Compound & Symmetry & Theory & Result \\
\hline
CuRh2Sc3 & P4/mmm, tetragonal & DFT-r2SCAN & worst-axis ρ0λ 13.3 ×10⁻¹⁶ Ω m² \\
In2Cu2Te3S & C2, monoclinic & r²SCAN+rVV10 & pressure derivative of the band gap 50.5 meV/GPa; calculated volume deformation potential of the band gap aV -2.88 eV; calculated logarithmic volume derivative of the minimum direct bandgap -2.88 eV; inverse volume compressibility 57.1 GPa \\
CsCaIrCl6 & P312 & r²SCAN+rVV10 & conduction-band effective mass parallel to the ab plane 7.4 m_0; effective mass of electrons along the crystallographic c axis 5.8 m_0 \\
Cs2LiMo3F12 & R-3m & r²SCAN+U & conduction-band effective mass parallel to the ab plane 1.1 m_0; effective mass of electrons along the crystallographic c axis 1.8 m_0 \\